We ran DFT-HSE06 on Mo3Ni2Ru3 (P4mm) and found that its density of states N(E) averaged over approximately E_F ± 0.2 eV is 0.445 states/eV per atom, its isotropic shear modulus μ (Hill approximation) is 137.3 GPa, its isotropic Young's modulus in the Voigt–Reuss–Hill (VRH) scheme is 353.4 GPa, its single-crystal elastic constant C11 is 398.1 GPa, its single-crystal elastic constant C12 is 223.3 GPa and its single-crystal elastic constant C13 is 206.6 GPa.
When Co2Fe8Pt (C2/m) is calculated with DFT-r2SCAN, the volume is 12 Å³ per atom.